First-principles data

Q: What does HSE03 give for nickel trialuminide [P6₃/mmc, no. 194]?
A: The calculated band gap is 0.00 eV.
In experiments on NiAl3 (Pnma), the band gap is 0 eV (metallic, no gap).

Q: What does r2SCAN-L give for NbMoAuAl₅ [Pmm2, no. 25]?
A: The calculated band gap is 0.00 eV.